Calculated properties

We ran r²SCAN on Zn₂Au₃Sr in Cmcm, No. 63 and found that its interband ε2 (0.5 eV) is 89, its interband ε2 (0.75 eV) is 48, its interband ε2 (1 eV) is 35, its interband ε2 (1.25 eV) is 30, its interband ε2 (1.5 eV) is 28 and its interband ε2 (2 eV) is 20.
We ran r²SCAN+U on MnMgSbO₆ in P3̄1c, No. 163 and found that its nearest neighbours (Mn–O) is 1.89 Å, its nearest neighbours (Sb–O) is 1.98 Å and its nearest neighbours (Mg–O) is 2.12 Å.
We ran r²SCAN on ZnAuNi₆N₂ in Fm3̄m, No. 225 and found that its wavelength (dip in reflectance) is 600 nm and its reflectance (dip in reflectance) is 31 %.
We ran r²SCAN+rVV10 on Bi₂RhSr in Cmcm, No. 63 and found that its energy of formation is -0.56 eV per atom.
When Ni₃CuK₄F₁₂ in I4/mmm, No. 139 is calculated with r²SCAN+U, the electrons per atom (filled shells, K 3p) is 6.0, the band centre from the valence band top (filled shells, K 3p) is -11.26 eV, the electrons per atom (filled shells, Cu 3d) is 9.1, the band centre from the valence band top (filled shells, Cu 3d) is -3.46 eV, the electrons per atom (filled shells, Ni 3d) is 8.1 and the band centre from the valence band top (filled shells, Ni 3d) is -2.34 eV.
When La₃PSe₂ in C2/c, No. 15 is calculated with r²SCAN+rVV10, the mean Bader basin volume (La) is 23.0 Å³, the mean Bader basin volume (P) is 32.6 Å³ and the mean Bader basin volume (Se) is 32.9 Å³.
When BiAu in P6₃/mmc, No. 194 is calculated with r²SCAN+rVV10, the states at Fermi level with spin-orbit coupling is 0.40 per eV per atom.
When Sc2Ta4C3P3 in C2/c is calculated with r²SCAN, the energy of formation is -0.98 eV per atom.
We ran HSE on ScCaRbCl₆ in P3̄1c, No. 163 and found that its calculated band gap is 5.91 eV.
When Co₄Sr₃Si₄ in I4̄3m, No. 217 is calculated with r²SCAN, the states at the Fermi level is 0.55 per eV per atom.
When ScRb₂F₅ in C2/m, No. 12 is calculated with r²SCAN + spin-orbit coupling, the valence spin splitting is 0.00 meV, the valence spin splitting coefficient α is 0.00 eV Å, the conduction spin splitting is 0.00 meV and the conduction spin splitting coefficient α is 0.00 eV Å.
We ran r²SCAN on CrCo3As4 in Pm and found that its net moment is 0.00 μB per atom.